First-principles data

| formula | symmetry | method | spin splitting between the valence band edges [eV] | opposite-spin conduction band edge above the CBM [eV] |
|---|---|---|---|---|
| Li3RhNp2Se6 | C2/m | DFT-r2SCAN | 1.07 | 0.16 |
| C20H28MnNa2O26 | C2/m | r2SCAN+U+rVV10 | 1.39 | 0.01 |
| CaCoO6Te | Cc | r2SCAN+U | 0.14 | 0.34 |
| Ba7Fe7F34 | C2/m | r2SCAN+U | 1.71 | 0.10 |
| KHfCl14 | P1 | r2SCAN+rVV10 | 0.00 | 2.20 |
| CeF8Li2Lu | I-4 | r2SCAN+U | 3.97 | 0.87 |
| Mg3Ni5O8 | R-3m | r2SCAN+U | 0.30 | 0.02 |
| CuO10P2Ti2 | P21/c | DFT-r2SCAN | 0.32 | 1.42 |
| Ba3Mn2Ge4O14 | C2 | r2SCAN+U | 0.85 | 1.15 |
| BaCl6PuTl | Cc | r2SCAN+U | 0.99 | 1.63 |
| CePm2Rb3Se6 | C2/m | r2SCAN+rVV10 | 1.43 | 0.05 |
| MnO2 | R-3m | r2SCAN+U+rVV10 | 0.17 | 0.63 |